Calculated properties

| Crystal | System | Functional | Remark | Result |
|---|---|---|---|---|
| an O vacancy holding two H in amorphous In-Ga-Zn oxide (In:Ga:Zn = 2:1:1) | mean over sites | HSE06 | a learned potential made the glass; not checked against measurements | lowest single-hop barrier (charge 0, H moves among the metals) 0.55 eV; lowest single-hop barrier (charge 0, from two H on metals to one H on metal and a hydroxyl) 1.00 eV |
| V_O + 1H defect complex in low-density a-InGaZnO₄, ρ = 5.24 g cm⁻³ | average over sites | HSE06 (relaxed in HSE06) | a learned potential made the glass; not checked against measurements | lowest single-hop barrier (charge +1, from H on metal to a hydroxyl) 1.35 eV; lowest single-hop barrier (charge +1, H moves among the metals) 1.31 eV |
| interstitial H in amorphous In-Ga-Zn oxide (In:Ga:Zn = 2:1:2) | mean over 3 sites with 2 In + 1 Ga around the hydroxyl's O | HSE06 | a learned potential made the glass; not checked against measurements | lowest single-hop barrier (charge +1, the proton moves to another O) 0.78 eV |
| V_O in amorphous In-Zn-O (In:Zn = 1:3 at. ratio) | average of 5 O sites with 4 nearest-neighbor Zn | HSE06 | a learned potential made the glass; not checked against measurements | lowest single-hop barrier (charge +2, the vacancy moves) 0.34 eV |